Relaxed structures from a DFT study of a Si dangling bond (backed by two Si and one Ge, a model of the Pb1 centre) near the interface of SiO2 on Si0.5Ge0.5(001) strained to Si

They can include metastable forms and reference structures, such as a clean host or a free molecule. Learned potentials proposed many of the starting structures, and made any amorphous part.

A reaction's end (FGe44H5O69Si89), relaxed in r2SCAN:
208
Lattice="10.8886 0 0 0 10.8886 0 0.5626 0.159 30.5215" pbc="T T T"
O 2.863 8.156 0.135
O 8.377 2.665 0.253
Si 4.397 4.144 0.629
Si 1.691 7.081 0.587
Si 3.936 9.318 0.623
Si 1.316 1.239 0.707
Si 9.138 9.101 0.745
Si 7.282 1.538 0.763
Si 9.445 3.781 0.84
Si 7.499 7.347 0.759
Si 2.799 5.392 1.868
Ge 5.619 8.227 1.943
Ge 5.719 2.796 2.048
Si 8.309 5.494 1.996
Ge 0.138 8.228 1.963
Si 2.81 10.876 2
Si 8.278 10.818 2.118
Ge 0.104 2.632 2.176
Ge 4.203 6.763 3.307
Ge 4.216 1.386 3.358
Si 1.531 4.082 3.396
Ge 9.71 6.79 3.429
Si 1.489 9.551 3.429
Si 7.018 4.158 3.473
Si 6.877 9.551 3.485
Ge 9.619 1.264 3.561
Si 2.874 8.174 4.743
Si 2.886 2.763 4.789
Ge 5.553 5.433 4.833
Si 8.304 8.19 4.795
Si 8.319 2.764 4.857
Ge 0.169 5.395 4.853
Ge 0.145 10.806 4.93
Ge 5.529 10.897 4.871
Ge 1.549 1.38 6.225
Ge 6.96 1.394 6.249
Si 4.191 4.083 6.238
Ge 1.566 6.816 6.216
Ge 6.972 6.823 6.224
Si 4.152 9.51 6.22
Si 9.661 4.067 6.261
Si 9.609 9.484 6.274
Si 2.866 5.422 7.643
Si 8.297 5.41 7.624
Ge 0.146 8.169 7.644
Ge 5.575 8.213 7.635
Si 2.838 10.853 7.632
Si 8.286 10.866 7.645
Ge 0.159 2.74 7.665
Ge 5.582 2.773 7.66
Ge 4.18 1.358 9.022
Ge 9.645 6.77 9.037
Ge 9.632 1.349 9.066
Si 1.544 4.079 9.055
Si 6.979 4.098 9.064
Ge 4.201 6.808 9.06
Si 1.507 9.529 9.05
Si 6.945 9.55 9.056
Si 8.295 8.175 10.402
Si 2.884 2.747 10.45
Si 8.304 2.757 10.471
Ge 5.596 5.421 10.479
Ge 11.028 5.379 10.454
Si 2.852 8.208 10.452
Ge 11.019 10.843 10.481
Ge 5.553 10.893 10.456
Ge 1.538 6.773 11.842
Si 9.591 9.486 11.828
Ge 1.556 1.359 11.856
Ge 6.921 1.406 11.88
Si 4.215 4.073 11.877
Si 9.655 4.07 11.888
Ge 7.001 6.819 11.873
Si 4.167 9.571 11.858
Ge 10.95 8.101 13.202
Ge 5.583 8.249 13.207
Si 8.226 10.82 13.195
Ge 11.065 2.733 13.265
Si 2.901 5.416 13.267
Si 8.332 5.418 13.293
Si 2.858 10.886 13.321
Ge 5.566 2.797 13.373
Ge 9.614 1.267 14.535
Si 1.448 9.428 14.538
Ge 4.264 6.854 14.633
Si 1.575 4.076 14.666
Si 6.91 9.548 14.678
Ge 4.177 1.392 14.81
Si 7.009 4.159 14.755
Ge 9.632 6.779 14.768
Si 10.941 10.7 15.859
Si 8.361 2.68 15.995
Si 2.793 8.172 15.968
Ge 11.105 5.382 16.116
Ge 5.81 5.721 16.137
Si 8.263 8.246 16.084
Si 3.038 2.994 16.195
Ge 5.607 10.889 16.187
O 1.161 0.788 16.575
Si 10.142 3.536 17.243
Si 7.303 1.168 17.434
Si 4.221 4.602 17.357
Si 1.822 6.584 17.394
Si 3.968 9.6 17.369
Si 9.437 9.761 17.374
Si 0.875 1.924 17.692
O 2.352 2.605 17.694
Ge 6.949 7.195 17.775
O 3.052 5.629 17.909
O 8.409 10.938 17.917
H 3.063 10.544 18.079
O 4.97 3.936 18.638
O 6.795 2.006 18.738
O 1.113 7.224 18.711
O 10.008 8.986 18.703
F 9.854 3.845 18.803
Si 5.342 8.556 18.891
O 0.371 1.183 19.037
Si 6.298 3.407 19.385
O 7.486 4.51 19.377
Si 10.642 7.685 19.447
O 9.592 6.444 19.453
Si 8.019 6.031 19.643
O 5.939 9.855 19.724
O 4.775 7.525 20.045
Si 10.949 1.236 20.621
O 5.857 3.125 20.898
O 11.059 8.14 20.942
O 9.357 1.173 20.975
O 0.695 2.603 21.165
O 7.764 6.315 21.237
Si 5.656 10.415 21.225
O 4.666 0.798 21.294
O 0.725 10.779 21.256
O 3.275 2.978 21.531
Si 4.586 7.672 21.653
Si 4.731 2.351 21.753
O 7.061 10.897 21.833
O 1.606 4.976 21.905
Si 10.953 9.442 21.896
O 3.06 7.274 22.008
Si 8.616 0.262 22.106
Si 1.793 3.355 22.069
O 4.955 9.204 22.055
O 9.373 9.72 22.15
O 5.547 6.678 22.481
Si 7.043 6.108 22.679
Si 2.349 6.075 22.829
O 7.013 4.551 23.146
O 5.233 2.527 23.286
O 0.804 9.161 23.296
O 8.751 0.986 23.537
O 1.519 2.837 23.573
O 3.494 5.244 23.618
O 1.364 6.69 23.946
O 7.743 6.964 23.865
Si 6.229 3.504 24.114
H 1.975 3.245 24.316
Si 0.689 8.06 24.469
O 10.046 7.74 24.785
Si 8.115 1.213 24.997
O 7.231 2.568 24.968
O 5.365 4.373 25.174
Si 3.94 5.122 25.156
Si 8.603 7.214 25.212
O 7.216 10.802 25.415
O 2.771 4.206 25.819
O 4.054 6.579 25.832
O 1.392 8.616 25.795
O 9.35 1.433 26.018
O 8.732 5.808 26.024
O 7.968 8.361 26.175
O 5.452 8.837 26.201
Si 6.9 9.557 26.414
H 2.838 10.611 26.377
O 0.788 2.679 26.663
Si 4.566 7.67 26.915
Si 2.166 9.44 26.948
Si 10.182 2.23 27.143
Si 2.062 3.56 27.119
O 9.386 3.607 27.49
Si 8.993 5.185 27.497
O 3.279 8.411 27.568
O 3.151 2.616 27.845
O 5.312 4.167 27.922
O 6.933 10.176 27.919
O 5.443 6.848 28.014
O 1.652 4.77 28.098
O 1.109 9.946 28.07
O 10.212 6.033 28.185
O 5.416 1.462 28.252
O 7.631 5.352 28.348
O 10.371 1.184 28.374
Si 4.601 2.83 28.523
Si 6.045 5.459 28.599
Si 6.18 0.234 28.994
Si 0.603 5.534 29.055
Si 11.032 10.762 29.079
O 9.916 9.747 29.689
O 1.418 6.729 29.779
O 5.111 10.217 29.814
H 7.76 7.278 29.85
O 7.266 0.91 29.977
O 4.449 3.131 30.11
O 10.92 4.475 30.124
H 2.447 2.297 30.227
O 5.761 5.395 30.203
O 0.958 0.329 30.395

A reaction's end (FGe44H6O69Si89, net moment 1 μB), relaxed in HSE06:
209
Lattice="10.8886 0 0 0 10.8886 0 0.5626 0.159 30.5215" pbc="T T T"
O 2.867 8.151 0.151
O 8.368 2.668 0.272
Si 4.4 4.148 0.635
Si 1.697 7.077 0.597
Si 3.937 9.313 0.636
Si 1.319 1.222 0.708
Si 7.279 1.536 0.77
Si 7.509 7.345 0.779
Si 9.145 9.102 0.755
Si 9.436 3.781 0.855
Si 2.808 5.396 1.877
Si 8.307 5.491 2.015
Ge 0.14 8.223 1.971
Ge 5.624 8.225 1.951
Si 2.802 10.861 2.012
Ge 5.712 2.789 2.054
Si 8.278 10.816 2.121
Ge 0.111 2.627 2.172
Ge 4.206 6.765 3.315
Ge 4.208 1.381 3.363
Si 1.537 4.08 3.394
Ge 9.711 6.789 3.437
Si 1.487 9.544 3.441
Si 7.012 4.154 3.479
Si 6.88 9.551 3.489
Ge 9.62 1.264 3.559
Si 2.876 8.173 4.749
Si 2.885 2.765 4.791
Ge 5.552 5.432 4.837
Si 8.304 8.193 4.797
Si 8.319 2.763 4.854
Ge 0.174 5.391 4.852
Ge 0.142 10.807 4.932
Ge 5.528 10.896 4.871
Ge 1.545 1.383 6.227
Ge 6.961 1.393 6.247
Si 4.188 4.084 6.239
Ge 1.569 6.813 6.217
Ge 6.972 6.824 6.224
Si 4.152 9.51 6.221
Si 9.66 4.066 6.256
Si 9.606 9.485 6.274
Si 2.868 5.422 7.644
Si 8.3 5.407 7.617
Ge 0.147 8.17 7.638
Ge 5.575 8.215 7.633
Si 2.837 10.854 7.626
Si 8.286 10.866 7.643
Ge 0.155 2.746 7.666
Ge 5.583 2.775 7.653
Ge 4.178 1.361 9.011
Ge 9.646 6.768 9.027
Si 1.507 9.531 9.042
Ge 9.628 1.352 9.065
Si 1.544 4.086 9.053
Si 6.983 4.097 9.055
Ge 4.201 6.812 9.06
Si 6.948 9.551 9.051
Si 2.883 2.749 10.439
Si 2.849 8.217 10.447
Si 8.299 8.173 10.388
Ge 5.551 10.897 10.442
Si 8.298 2.759 10.469
Ge 5.602 5.42 10.466
Ge 11.033 5.392 10.452
Ge 11.022 10.847 10.471
Ge 1.559 1.363 11.849
Ge 1.535 6.795 11.847
Si 9.593 9.487 11.809
Si 4.163 9.582 11.847
Ge 6.906 1.409 11.876
Si 4.212 4.076 11.857
Si 9.658 4.072 11.872
Ge 7.006 6.819 11.859
Si 2.905 5.42 13.243
Ge 10.959 8.142 13.214
Ge 5.58 8.251 13.18
Si 8.216 10.804 13.165
Ge 11.062 2.735 13.253
Si 8.341 5.419 13.273
Si 2.865 10.897 13.317
Ge 5.543 2.798 13.368
Ge 9.609 1.248 14.492
Si 1.581 4.08 14.639
Ge 4.266 6.857 14.606
Si 1.466 9.468 14.567
Si 7.012 4.151 14.717
Ge 9.635 6.792 14.744
Si 6.907 9.539 14.655
Ge 4.157 1.401 14.832
Si 8.361 2.666 15.941
Si 10.931 10.736 15.872
Si 2.813 8.174 15.959
Ge 11.123 5.406 16.076
Ge 5.82 5.716 16.09
Si 8.242 8.226 16.066
Si 2.993 3.011 16.216
Ge 5.617 10.882 16.164
O 1.018 0.911 16.641
Si 10.021 3.66 17.206
Si 4.245 4.602 17.332
Si 9.428 9.733 17.341
Si 7.322 1.157 17.397
Si 1.846 6.58 17.378
Si 4 9.588 17.361
Si 0.748 2.07 17.742
O 2.235 2.726 17.694
Ge 6.958 7.145 17.77
O 3.087 5.639 17.887
O 8.425 10.927 17.884
H 3.083 10.54 18.048
O 5.07 3.984 18.593
O 6.812 1.986 18.704
O 1.124 7.202 18.693
O 9.996 8.932 18.657
Si 5.362 8.529 18.891
O 11.238 1.304 19.106
Si 6.366 3.398 19.351
O 7.632 4.423 19.366
Si 10.653 7.66 19.423
O 9.628 6.395 19.471
Si 8.054 5.982 19.639
O 5.98 9.818 19.722
O 4.764 7.526 20.049
Si 10.935 1.251 20.676
O 5.872 3.133 20.851
O 11.079 8.156 20.9
O 9.349 1.185 21.026
O 4.695 0.801 21.218
O 7.691 6.318 21.191
Si 5.665 10.405 21.202
O 0.628 2.634 21.296
O 0.726 10.792 21.263
O 3.27 2.937 21.442
Si 4.746 2.345 21.688
H 10.172 3.685 21.721
Si 4.579 7.689 21.653
O 7.057 10.879 21.844
O 1.645 4.949 21.945
Si 10.956 9.436 21.872
F 9.512 4.274 22.016
O 3.06 7.268 22.01
O 4.915 9.231 22.034
Si 8.608 0.233 22.123
Si 1.857 3.339 22.105
O 9.373 9.699 22.105
O 5.555 6.743 22.506
Si 7.035 6.119 22.664
Si 2.364 6.081 22.851
O 6.924 4.578 23.144
O 5.204 2.524 23.229
O 0.793 9.152 23.273
O 8.765 0.907 23.57
O 1.676 2.783 23.601
O 3.512 5.263 23.642
O 7.788 6.949 23.835
O 1.367 6.699 23.949
Si 6.19 3.489 24.085
H 2.072 3.232 24.353
Si 0.691 8.07 24.463
O 10.057 7.758 24.807
O 7.212 2.545 24.899
Si 8.099 1.201 25.001
O 5.32 4.29 25.191
Si 3.937 5.104 25.18
Si 8.611 7.216 25.2
O 7.19 10.81 25.444
O 2.734 4.219 25.823
O 1.411 8.652 25.765
O 4.085 6.549 25.863
O 9.321 1.458 26.024
O 8.74 5.823 26.029
O 7.951 8.364 26.146
O 5.441 8.828 26.228
Si 6.886 9.553 26.426
H 2.862 10.618 26.412
O 0.78 2.671 26.68
Si 4.562 7.658 26.94
Si 2.168 9.443 26.949
Si 10.168 2.234 27.149
Si 2.05 3.559 27.129
O 9.387 3.619 27.494
Si 8.998 5.197 27.498
O 3.26 8.39 27.564
O 3.162 2.631 27.836
O 5.333 4.166 27.937
O 6.92 10.169 27.932
O 5.434 6.848 28.048
O 1.639 4.755 28.119
O 1.094 9.941 28.056
O 10.219 6.037 28.189
O 5.409 1.465 28.275
O 7.637 5.372 28.345
O 10.354 1.172 28.365
Si 4.604 2.839 28.53
Si 6.055 5.461 28.614
Si 6.176 0.233 29.008
Si 0.598 5.533 29.069
Si 11.026 10.757 29.072
O 9.922 9.743 29.699
O 1.426 6.715 29.794
O 5.111 10.222 29.836
H 7.777 7.265 29.872
O 7.263 0.91 29.985
O 4.431 3.154 30.109
O 10.899 4.491 30.14
H 2.488 2.268 30.241
O 5.783 5.387 30.216
O 0.961 0.333 30.375

A reaction's end (FGe44H6O69Si89, net moment 1 μB), relaxed in HSE06:
209
Lattice="10.8886 0 0 0 10.8886 0 0.5626 0.159 30.5215" pbc="T T T"
O 2.873 8.144 0.154
O 8.376 2.66 0.269
Si 4.403 4.151 0.627
Si 1.703 7.069 0.599
Si 3.941 9.306 0.638
Si 1.321 1.212 0.709
Si 9.144 9.097 0.746
Si 7.283 1.533 0.768
Si 7.507 7.339 0.771
Si 9.447 3.77 0.854
Si 2.811 5.389 1.879
Ge 5.712 2.786 2.045
Si 8.308 5.483 2.003
Ge 0.138 8.217 1.963
Ge 5.626 8.215 1.952
Si 2.802 10.851 2.013
Si 8.278 10.809 2.118
Ge 0.112 2.614 2.177
Ge 4.207 6.755 3.317
Ge 4.208 1.376 3.356
Si 1.538 4.072 3.393
Ge 9.706 6.783 3.427
Si 1.485 9.531 3.439
Si 7.014 4.146 3.472
Si 6.879 9.544 3.486
Ge 9.619 1.251 3.561
Si 2.87 8.158 4.749
Si 2.885 2.754 4.789
Ge 0.165 5.382 4.841
Ge 5.553 5.418 4.835
Si 8.302 8.182 4.793
Si 8.314 2.751 4.851
Ge 0.14 10.791 4.932
Ge 5.523 10.887 4.866
Ge 1.546 1.369 6.221
Ge 6.955 1.381 6.244
Si 4.188 4.07 6.238
Si 9.655 4.057 6.248
Ge 1.555 6.798 6.212
Ge 6.97 6.813 6.221
Si 4.146 9.499 6.215
Si 9.602 9.471 6.274
Si 2.853 5.402 7.635
Si 8.295 5.395 7.613
Ge 0.14 8.156 7.64
Ge 5.567 8.202 7.625
Si 2.834 10.839 7.625
Si 8.277 10.85 7.639
Ge 0.15 2.731 7.651
Ge 5.576 2.757 7.657
Ge 4.178 1.335 9.02
Ge 9.62 1.344 9.049
Si 1.544 4.051 9.048
Ge 4.172 6.808 9.04
Ge 9.639 6.753 9.029
Si 1.498 9.523 9.043
Si 6.938 9.534 9.048
Si 6.974 4.089 9.05
Si 2.87 2.707 10.449
Ge 5.557 5.404 10.435
Ge 11.037 5.367 10.433
Si 8.28 8.154 10.388
Si 8.294 2.746 10.458
Si 2.844 8.216 10.45
Ge 11.006 10.843 10.463
Ge 5.551 10.872 10.458
Si 4.205 4.044 11.847
Ge 1.538 6.768 11.826
Ge 6.94 6.805 11.828
Si 9.574 9.486 11.795
Ge 1.551 1.318 11.875
Ge 6.916 1.395 11.876
Si 9.666 4.051 11.853
Si 4.156 9.569 11.876
Si 2.917 5.403 13.229
Si 8.275 5.377 13.187
Ge 10.945 8.119 13.159
Ge 5.564 8.237 13.219
Si 8.22 10.801 13.184
Ge 11.068 2.728 13.26
Ge 5.54 2.772 13.361
Si 2.855 10.859 13.375
Ge 9.639 1.226 14.513
Si 1.569 4.118 14.639
Ge 4.282 6.791 14.639
Ge 9.48 6.841 14.599
Si 1.463 9.347 14.58
Si 7.035 4.106 14.699
Si 6.871 9.575 14.683
Ge 4.138 1.44 14.865
Ge 10.91 5.404 15.882
Si 10.981 10.683 15.852
Si 8.336 2.601 15.953
Si 2.742 7.985 16.009
Ge 5.914 5.69 16.09
Si 8.234 8.26 16.052
Si 3.017 3.115 16.245
Ge 5.55 10.877 16.225
O 1.177 0.784 16.583
Si 10.12 3.535 17.113
Si 9.485 9.713 17.33
Si 4.38 4.621 17.402
Si 3.933 9.484 17.359
Si 7.327 1.099 17.453
H 1.376 5.102 17.513
Si 0.858 1.95 17.656
O 2.321 2.652 17.702
Si 2.058 6.427 17.67
Ge 6.994 7.175 17.782
O 8.439 10.861 17.886
O 3.517 5.825 18.133
H 3.004 10.399 18.074
O 5.126 3.771 18.557
O 10.1 8.915 18.619
F 9.883 3.942 18.655
O 6.969 1.944 18.801
O 1.22 7.179 18.834
Si 5.358 8.527 18.898
O 11.215 1.254 19.012
Si 6.423 3.342 19.403
O 7.56 4.491 19.416
O 9.646 6.449 19.517
Si 10.71 7.673 19.468
Si 8.077 6.017 19.668
O 5.908 9.872 19.693
O 4.865 7.523 20.099
Si 10.962 1.308 20.605
O 5.912 3.103 20.898
O 11.079 8.212 20.942
O 9.383 1.267 21.003
O 0.744 2.666 21.119
Si 5.668 10.443 21.195
O 0.736 10.847 21.23
O 4.664 0.814 21.285
O 7.777 6.308 21.25
O 3.318 3.03 21.51
Si 4.756 2.365 21.741
Si 4.649 7.704 21.693
O 7.082 10.952 21.755
O 1.651 5.029 21.879
Si 10.964 9.518 21.88
Si 1.834 3.409 22.036
O 3.116 7.321 22.027
Si 8.62 0.324 22.088
O 5.011 9.241 22.067
O 9.385 9.79 22.116
O 5.598 6.726 22.548
Si 7.083 6.122 22.705
Si 2.369 6.13 22.82
O 7.019 4.569 23.177
O 5.241 2.542 23.277
O 0.794 9.241 23.289
O 8.71 1.008 23.539
O 1.543 2.882 23.531
O 3.484 5.289 23.635
O 1.353 6.758 23.896
O 7.831 6.966 23.865
Si 6.221 3.516 24.122
H 1.975 3.286 24.287
Si 0.711 8.13 24.453
O 10.085 7.814 24.838
Si 8.096 1.226 25.005
O 7.207 2.576 24.985
O 5.339 4.371 25.175
Si 3.927 5.135 25.166
Si 8.65 7.245 25.229
O 7.209 10.813 25.433
O 1.469 8.678 25.749
O 2.749 4.22 25.813
O 4.052 6.578 25.859
O 9.341 1.452 26.009
O 8.788 5.841 26.039
O 7.971 8.377 26.176
O 5.458 8.831 26.213
Si 6.897 9.563 26.423
H 2.88 10.657 26.441
O 0.79 2.669 26.661
Si 4.568 7.672 26.932
Si 2.192 9.468 26.954
Si 10.182 2.232 27.137
Si 2.057 3.56 27.113
O 9.402 3.618 27.486
Si 9.012 5.196 27.504
O 3.286 8.423 27.578
O 3.161 2.629 27.83
O 5.333 4.162 27.927
O 6.918 10.18 27.927
O 5.441 6.845 28.028
O 1.638 4.754 28.101
O 1.095 9.939 28.05
O 10.217 6.032 28.221
O 5.404 1.464 28.279
O 7.638 5.363 28.331
O 10.364 1.174 28.357
Si 4.6 2.84 28.525
Si 6.056 5.458 28.6
Si 6.174 0.235 29.01
Si 0.61 5.52 29.075
Si 11.028 10.757 29.066
O 9.921 9.745 29.692
O 1.442 6.701 29.796
O 5.117 10.219 29.841
H 7.767 7.265 29.864
O 7.265 0.91 29.983
O 4.425 3.161 30.103
O 10.928 4.468 30.146
H 2.498 2.259 30.249
O 5.783 5.388 30.203
O 0.963 0.329 30.371

A reaction's end (FGe44H5O69Si89), relaxed in HSE06:
208
Lattice="10.8886 0 0 0 10.8886 0 0.5626 0.159 30.5215" pbc="T T T"
O 2.873 8.149 0.153
O 8.376 2.666 0.275
Si 4.406 4.154 0.632
Si 1.702 7.075 0.6
Si 3.943 9.31 0.64
Si 1.326 1.221 0.712
Si 7.285 1.537 0.773
Si 7.515 7.343 0.781
Si 9.15 9.103 0.756
Si 9.446 3.777 0.858
Si 2.813 5.395 1.881
Si 8.314 5.489 2.017
Ge 0.145 8.223 1.972
Ge 5.63 8.222 1.954
Si 2.807 10.857 2.016
Ge 5.718 2.793 2.053
Si 8.282 10.816 2.125
Ge 0.116 2.623 2.178
Ge 4.211 6.762 3.319
Ge 4.214 1.381 3.362
Si 1.542 4.078 3.398
Ge 9.716 6.788 3.439
Si 1.492 9.54 3.445
Si 7.018 4.153 3.482
Si 6.884 9.549 3.492
Ge 9.625 1.261 3.565
Si 2.89 2.761 4.794
Ge 5.557 5.429 4.841
Si 2.88 8.169 4.754
Si 8.309 8.19 4.8
Si 8.323 2.761 4.859
Ge 0.177 5.388 4.855
Ge 0.146 10.801 4.936
Ge 5.531 10.895 4.873
Ge 1.552 1.377 6.229
Si 4.193 4.079 6.243
Ge 1.572 6.808 6.221
Ge 6.977 6.821 6.228
Si 4.155 9.508 6.224
Ge 6.965 1.39 6.25
Si 9.664 4.064 6.261
Si 9.609 9.481 6.279
Si 2.87 5.415 7.648
Si 8.302 5.405 7.623
Ge 0.15 8.165 7.643
Ge 5.577 8.211 7.636
Si 2.842 10.849 7.633
Si 8.289 10.861 7.647
Ge 0.16 2.738 7.665
Ge 5.586 2.77 7.659
Ge 4.184 1.356 9.02
Ge 9.648 6.767 9.036
Si 1.51 9.525 9.047
Ge 9.633 1.347 9.066
Si 1.547 4.075 9.055
Si 6.984 4.095 9.061
Ge 4.203 6.807 9.061
Si 6.948 9.547 9.056
Si 2.887 2.744 10.446
Si 8.297 8.173 10.397
Si 8.304 2.755 10.469
Ge 5.601 5.418 10.473
Ge 11.032 5.378 10.451
Si 2.852 8.207 10.45
Ge 11.022 10.839 10.475
Ge 5.556 10.891 10.454
Ge 1.56 1.354 11.849
Ge 1.539 6.773 11.842
Si 9.592 9.484 11.821
Ge 6.922 1.405 11.88
Si 4.216 4.071 11.868
Si 9.654 4.069 11.88
Ge 7.003 6.818 11.868
Si 4.164 9.57 11.852
Ge 10.949 8.103 13.199
Ge 5.58 8.248 13.198
Si 8.228 10.812 13.187
Ge 11.066 2.731 13.251
Si 2.907 5.412 13.257
Si 8.332 5.416 13.283
Si 2.859 10.882 13.315
Ge 5.562 2.796 13.368
Ge 9.619 1.264 14.52
Si 1.451 9.43 14.536
Si 1.578 4.072 14.647
Ge 4.263 6.852 14.627
Si 7.007 4.16 14.743
Si 6.908 9.545 14.667
Ge 4.173 1.389 14.805
Ge 9.625 6.78 14.758
Si 10.938 10.699 15.851
Si 8.359 2.675 15.969
Si 2.794 8.17 15.962
Ge 11.11 5.382 16.086
Ge 5.811 5.722 16.13
Si 8.247 8.239 16.076
Si 3.028 2.992 16.185
Ge 5.608 10.885 16.175
O 1.146 0.773 16.596
Si 10.14 3.539 17.206
Si 4.213 4.599 17.341
Si 7.304 1.173 17.415
Si 1.817 6.58 17.381
Si 3.971 9.597 17.361
Si 9.424 9.758 17.351
Si 0.864 1.929 17.688
O 2.339 2.606 17.675
Ge 6.942 7.19 17.778
O 3.048 5.627 17.89
O 8.408 10.941 17.891
H 3.066 10.544 18.062
O 4.967 3.934 18.616
O 6.797 2.021 18.711
O 1.095 7.213 18.69
O 10.002 8.977 18.669
F 9.832 3.876 18.751
Si 5.334 8.557 18.894
O 0.357 1.223 19.046
Si 6.288 3.407 19.373
O 7.468 4.515 19.391
Si 10.635 7.69 19.43
O 9.58 6.457 19.464
Si 8.013 6.029 19.653
O 5.926 9.855 19.726
O 4.768 7.532 20.049
Si 10.939 1.258 20.629
O 5.831 3.109 20.876
O 11.065 8.168 20.911
O 9.351 1.19 20.989
O 0.68 2.62 21.182
O 7.766 6.308 21.246
Si 5.651 10.412 21.226
O 0.718 10.8 21.249
O 4.655 0.787 21.299
O 3.258 2.964 21.546
Si 4.718 2.341 21.748
Si 4.589 7.674 21.657
O 7.059 10.898 21.821
O 1.611 4.981 21.913
Si 10.95 9.458 21.876
O 3.067 7.275 22.013
Si 8.61 0.263 22.104
Si 1.784 3.362 22.082
O 4.959 9.203 22.06
O 9.371 9.726 22.126
O 5.555 6.686 22.48
Si 7.045 6.108 22.686
Si 2.347 6.085 22.834
O 6.998 4.553 23.151
O 5.232 2.521 23.272
O 0.794 9.172 23.275
O 8.739 0.964 23.544
O 1.504 2.853 23.585
O 3.484 5.258 23.632
O 1.352 6.709 23.934
O 7.75 6.954 23.873
Si 6.218 3.497 24.108
H 1.952 3.264 24.328
Si 0.683 8.08 24.454
O 10.043 7.766 24.782
Si 8.11 1.212 25
O 7.222 2.562 24.954
O 5.343 4.347 25.172
Si 3.934 5.119 25.164
Si 8.609 7.224 25.215
O 7.214 10.809 25.438
O 2.755 4.218 25.828
O 4.072 6.57 25.84
O 1.394 8.643 25.77
O 9.348 1.452 26.01
O 8.759 5.826 26.033
O 7.965 8.369 26.172
O 5.454 8.834 26.219
Si 6.897 9.56 26.428
H 2.845 10.619 26.388
O 0.791 2.676 26.678
Si 4.564 7.666 26.923
Si 2.163 9.444 26.939
Si 10.18 2.233 27.142
Si 2.061 3.561 27.129
O 9.392 3.614 27.489
Si 9.005 5.193 27.501
O 3.268 8.404 27.553
O 3.163 2.627 27.843
O 5.336 4.161 27.931
O 6.924 10.177 27.932
O 5.433 6.843 28.026
O 1.647 4.758 28.117
O 1.099 9.942 28.057
O 10.221 6.03 28.201
O 5.411 1.464 28.279
O 7.637 5.369 28.339
O 10.361 1.173 28.361
Si 4.606 2.839 28.531
Si 6.054 5.461 28.603
Si 6.18 0.235 29.012
Si 0.606 5.528 29.073
Si 11.032 10.759 29.071
O 9.928 9.746 29.701
O 1.432 6.713 29.798
O 5.119 10.22 29.841
H 7.782 7.262 29.874
O 7.267 0.911 29.989
O 4.438 3.157 30.11
O 10.914 4.483 30.145
O 5.78 5.394 30.206
H 2.499 2.27 30.253
O 0.968 0.337 30.374
